Computed values

r2SCAN run on W [Im-3m], ordered alloy formed by replacing 1 out of every 16 W atoms with Ag, charge-neutral W15Ag cell with Pm-3m symmetry finished: average cell edge a reduced to the host unit cell = 3.172 Å